Simulation summary

Calculations on tetragonal BaAl₂TiO₆ (barium aluminum titanium oxide) (space group P4/mmm, no. 123) with SevenNet-l3i5 (machine-learned potential) yield an elastic modulus C11 of 262.0 GPa, an elastic modulus C12 of 177.3 GPa, an elastic modulus C13 of 102.6 GPa, an elastic modulus C33 of 349.3 GPa and an elastic modulus C44 of -168.2 GPa.
Calculations on WRhCd2 (space group Fm-3m) with MACE-MPA-0 (machine-learned potential) (remark: doubtful: the cell is unstable against strain in DFT) yield an elastic modulus C11 of 133.0 GPa, an elastic modulus C12 of 138.3 GPa and an elastic modulus C44 of 107.6 GPa.
With PET-OMat-S (machine-learned potential), we obtain for bcc ruthenium (remark: doubtful: the cell is unstable against strain in DFT) an elastic modulus C11 of -22.91 GPa, an elastic modulus C12 of 362.9 GPa and an elastic modulus C44 of 141.4 GPa.
Calculations on cubic intermetallic AuNiZn₂ (space group Fm-3m, no. 225) with DFT-PBEsol (remark: doubtful: the cell is unstable against strain in DFT) yield an elastic modulus C11 of 145.6 GPa, an elastic modulus C12 of 162.2 GPa and an elastic modulus C44 of 73.92 GPa.
With DFT (r2SCAN), we obtain for cubic ordered PbHf₀.₅Ti₀.₅O₃ (space group Fm-3m, no. 225) an elastic modulus C11 of 345.2 GPa, an elastic modulus C12 of 114.8 GPa and an elastic modulus C44 of -18.94 GPa.
With SevenNet-0 (machine-learned potential), we obtain for tetragonal Ce₂NbVO₈ (cerium niobium vanadium oxide) (space group I-4, no. 82) an elastic modulus C11 of 132.8 GPa, an elastic modulus C12 of 181.4 GPa, an elastic modulus C13 of 69.75 GPa, an elastic modulus C33 of 151.2 GPa and an elastic modulus C44 of 17.28 GPa.
With SevenNet-l3i5 (machine-learned potential), we obtain for Heusler MnNi2Sb (space group Fm-3m) an elastic modulus C11 of 82.98 GPa, an elastic modulus C12 of 110.6 GPa and an elastic modulus C44 of 61.61 GPa.
With PET-OMat-S (machine-learned potential), we obtain for rhombohedral MgRuAs₂ (magnesium ruthenium arsenide) (space group R3m, no. 160) an elastic modulus C11 of 55.70 GPa, an elastic modulus C12 of 95.24 GPa, an elastic modulus C13 of 59.01 GPa, an elastic modulus C33 of 72.97 GPa and an elastic modulus C44 of -87.96 GPa.
With PET-OMat-S (machine-learned potential), we obtain for rhombohedral GaB₃N₂As₂ (space group R3m, no. 160) an elastic modulus C11 of 109.4 GPa, an elastic modulus C12 of 285.4 GPa, an elastic modulus C13 of 54.62 GPa, an elastic modulus C33 of 399.9 GPa and an elastic modulus C44 of 95.49 GPa.
With MACE-MPA-0 (machine-learned potential), we obtain for rhombohedral Cu₂CdMnCl₆ (copper cadmium manganese chloride) (space group R3, no. 146) (remark: doubtful: it relaxed to a cell whose proportions differ from the given one's by over 8%) an elastic modulus C11 of 47.76 GPa, an elastic modulus C12 of 21.06 GPa, an elastic modulus C13 of 0.09 GPa, an elastic modulus C33 of 4.00 GPa and an elastic modulus C44 of 0.21 GPa.
With DFT-PBE, we obtain for Ti (space group Im-3m) (remark: doubtful: the cell is unstable against strain in DFT) an elastic modulus C11 of 93.78 GPa, an elastic modulus C12 of 115.3 GPa and an elastic modulus C44 of 41.19 GPa.
With PET-MAD-S 1.6 (machine-learned potential), we obtain for Pt4Ge3Si3 (space group P-6m2) an elastic modulus C11 of 173.1 GPa, an elastic modulus C12 of 123.4 GPa, an elastic modulus C13 of 103.4 GPa, an elastic modulus C33 of 250.2 GPa and an elastic modulus C44 of -7.35 GPa.
With DFT-PBE, we obtain for Ni (space group Fm-3m) (remark: doubtful) an elastic modulus C11 of 274.9 GPa. Measurements on Ni (Fm-3m) find a C11 of 246.5 GPa (single crystal, 293 K, adiabatic).
With PET-OMat-S (machine-learned potential), we obtain for trigonal WTiC₂ (tungsten titanium carbide) (space group P3m1, no. 156) an elastic modulus C11 of 294.1 GPa, an elastic modulus C12 of 320.5 GPa, an elastic modulus C13 of 92.88 GPa, an elastic modulus C33 of 171.1 GPa and an elastic modulus C44 of 76.03 GPa.
Calculations on Pt4GeSi (space group P-6m2) with PET-OMat-S (machine-learned potential) yield an elastic modulus C11 of 218.8 GPa, an elastic modulus C12 of 305.1 GPa, an elastic modulus C13 of 146.8 GPa, an elastic modulus C33 of 163.8 GPa and an elastic modulus C44 of 49.01 GPa.
With PBE+D3(BJ), we obtain for tetragonal Ca₄SbI₅ (space group I4/mmm, no. 139) (remark: doubtful: the cell is unstable against strain in DFT) an elastic modulus C11 of 65.21 GPa, an elastic modulus C12 of 7.40 GPa, an elastic modulus C13 of 2.63 GPa, an elastic modulus C33 of 25.32 GPa and an elastic modulus C44 of -5.10 GPa.
With DFT-PBE, we obtain for ScPt3B (space group Pm-3m) (remark: doubtful: the cell is unstable against strain in DFT) an elastic modulus C11 of 291.1 GPa, an elastic modulus C12 of 136.9 GPa and an elastic modulus C44 of -22.20 GPa.
With PET-OMat-S (machine-learned potential), we obtain for rhombohedral ordered GaTe₀.₅S₀.₅ (space group R-3m, no. 166) an elastic modulus C11 of 66.81 GPa, an elastic modulus C12 of 42.20 GPa, an elastic modulus C13 of 43.69 GPa, an elastic modulus C33 of 68.88 GPa and an elastic modulus C44 of 9.94 GPa.
With SevenNet-l3i5 (machine-learned potential), we obtain for hexagonal intermetallic Ti₃Mn₃Sn₂ (space group P-6m2, no. 187) an elastic modulus C11 of 117.4 GPa, an elastic modulus C12 of 68.06 GPa, an elastic modulus C13 of 73.98 GPa, an elastic modulus C33 of 168.0 GPa and an elastic modulus C44 of -24.48 GPa.
With PET-MAD-S 1.6 (machine-learned potential), we obtain for CaHgBiF (space group P4/nmm) (remark: doubtful: it relaxed to a cell whose proportions differ from the given one's by over 8%) an elastic modulus C11 of -59.41 GPa, an elastic modulus C12 of 158.7 GPa, an elastic modulus C13 of 32.93 GPa, an elastic modulus C33 of 42.69 GPa and an elastic modulus C44 of -109.2 GPa.
Calculations on tetragonal AlNbO₄ (aluminum niobate) (space group P-4m2, no. 115) with DFT-PBE (remark: doubtful: the cell is unstable against strain in DFT) yield an elastic modulus C11 of 356.3 GPa, an elastic modulus C12 of 254.1 GPa, an elastic modulus C13 of 63.20 GPa, an elastic modulus C33 of 247.1 GPa and an elastic modulus C44 of -416.9 GPa.
Calculations on Hg3P2 (space group Pn-3m) with PET-MAD-S 1.6 (machine-learned potential) yield an elastic modulus C11 of 65.53 GPa, an elastic modulus C12 of 55.56 GPa and an elastic modulus C44 of -3.21 GPa.
Calculations on tetragonal intermetallic PtCu₃Al₄ (space group P4/mmm, no. 123) with PET-MAD-S 1.6 (machine-learned potential) yield an elastic modulus C11 of 120.4 GPa, an elastic modulus C12 of 127.8 GPa, an elastic modulus C13 of 117.6 GPa, an elastic modulus C33 of 184.4 GPa and an elastic modulus C44 of 89.69 GPa.
With DFT-PBEsol, we obtain for cubic ZrO2 (space group Fm-3m) (remark: doubtful) an elastic modulus C11 of 548.7 GPa. As measured, it has a C11 of 410 GPa (cubic, single crystal, Y2O3-stabilised, 4-20 wt% Y2O3).